Computed values

r2SCAN+SOC predicts that Pb_Nb in delta′-niobium nitride (1/18 substitution) has an electronic DOS in a window of about ±0.4 eV centered on the Fermi energy of 0.238 states/eV per atom.
DFT (LDA) gives a neutral As interstitial in Sr5Si2As (I4/mcm) (32-atom cell) an electronic DOS in a window of about ±0.4 eV centered on the Fermi energy of 0.321 states/eV per atom.
DFT-r2SCAN gives SrAg₄ (Fmmm) an electronic DOS in a window of about ±0.4 eV centered on the Fermi energy of 0.327 states/eV per atom.
DFT-HSE06 predicts that Co_Fe in FeZnSn₂O₆ (R3) (1/4 substitution) has an electronic DOS in a window of about ±0.4 eV centered on the Fermi energy of 0.021 states/eV per atom, a spin polarization near the Fermi level of -97.72 %, a net spin magnetic moment per cell of 15 Bohr magnetons and a largest local spin magnetic moment μ_spin of 3.551 Bohr magnetons.
mBEEF gives Sc₆AsS₅ (C2/m) an electronic DOS in a window of about ±0.4 eV centered on the Fermi energy of 0.500 states/eV per atom.
N12 gives Sc₄FeCu₃ (Pmmm) an electronic DOS in a window of about ±0.4 eV centered on the Fermi energy of 0.812 states/eV per atom.
optB88-vdW predicts that Nbᵢ⁰ in Nb₂MoSe₆ (P1̄) (simulation box of 36 atoms) has an electronic DOS in a window of about ±0.4 eV centered on the Fermi energy of 0.384 states/eV per atom.
DFT-HSE06 gives Hf_Ti in TiV (P4/nmm) (1/16 substitution) an electronic DOS in a window of about ±0.4 eV centered on the Fermi energy of 0.920 states/eV per atom.
DFT-r2SCAN predicts that a neutral Se interstitial in La5PSe4 (I4/mmm) (30-atom cell) has an electronic DOS in a window of about ±0.4 eV centered on the Fermi energy of 0.513 states/eV per atom.
optB88-vdW gives Mg₃Y₃RhCuZn (P3) an electronic DOS in a window of about ±0.4 eV centered on the Fermi energy of 0.788 states/eV per atom.
vdW-DF3-opt1 gives Zr_Ta in TaCo₂Cu (P4/mmm) (1/8 substitution) (remark: doubtful: the average over energy may be far from the value at the Fermi level itself, and can even change the other way) an electronic DOS in a window of about ±0.4 eV centered on the Fermi energy of 0.404 states/eV per atom.
r2SCAN+SOC gives F_C in HfRu₃C (Pm3̄m) (1/8 substitution) an electronic DOS in a window of about ±0.4 eV centered on the Fermi energy of 0.527 states/eV per atom.